Simulation summary

Calculations on Ta5W11 (Pm) with r²SCAN yield an average interband ε_2 from 800 to 2500 nm of 33.4, a spectrally averaged (700–1350 nm) volume-normalised absorption of a small nanosphere in water of 4.5 μm² per μm³ and a spectrally averaged (400–700 nm) volume-normalised absorption of a small nanosphere in water of 11.8 μm² per μm³. Calculations on Sc4CP2 (Pbam) with r²SCAN yield an average interband ε_2 from 800 to 2500 nm of 9.3, a spectrally averaged (700–1350 nm) volume-normalised absorption of a small nanosphere in water of 6.9 μm² per μm³ and a spectrally averaged (400–700 nm) volume-normalised absorption of a small nanosphere in water of 9.8 μm² per μm³. With r²SCAN, we obtain for PrIr3Al2 (P6/mmm) an average interband ε_2 from 800 to 2500 nm of 39.7, a spectrally averaged (700–1350 nm) volume-normalised absorption of a small nanosphere in water of 4.6 μm² per μm³ and a spectrally averaged (400–700 nm) volume-normalised absorption of a small nanosphere in water of 18.0 μm² per μm³. With r²SCAN, we obtain for Sc4Ga2O (I4/mmm) an average interband ε_2 from 800 to 2500 nm of 32.0, a spectrally averaged (700–1350 nm) volume-normalised absorption of a small nanosphere in water of 5.0 μm² per μm³ and a spectrally averaged (400–700 nm) volume-normalised absorption of a small nanosphere in water of 19.3 μm² per μm³. With r²SCAN, we obtain for Hf2CuGa3 (Cm) an average interband ε_2 from 800 to 2500 nm of 31.3, a spectrally averaged (700–1350 nm) volume-normalised absorption of a small nanosphere in water of 5.7 μm² per μm³ and a spectrally averaged (400–700 nm) volume-normalised absorption of a small nanosphere in water of 11.9 μm² per μm³. With r²SCAN+rVV10, we obtain for Fe7Co (Im-3m) an average interband ε_2 from 800 to 2500 nm of 21.2, a spectrally averaged (700–1350 nm) volume-normalised absorption of a small nanosphere in water of 6.1 μm² per μm³ and a spectrally averaged (400–700 nm) volume-normalised absorption of a small nanosphere in water of 14.5 μm² per μm³. Calculations on gamma-Nb4N3 with r²SCAN yield an average interband ε_2 from 800 to 2500 nm of 31.8, a spectrally averaged (700–1350 nm) volume-normalised absorption of a small nanosphere in water of 3.8 μm² per μm³ and a spectrally averaged (400–700 nm) volume-normalised absorption of a small nanosphere in water of 13.7 μm² per μm³. Calculations on CaMgPd (Pnma) with r²SCAN yield an average interband ε_2 from 800 to 2500 nm of 38.4, a spectrally averaged (700–1350 nm) volume-normalised absorption of a small nanosphere in water of 4.6 μm² per μm³ and a spectrally averaged (400–700 nm) volume-normalised absorption of a small nanosphere in water of 31.5 μm² per μm³.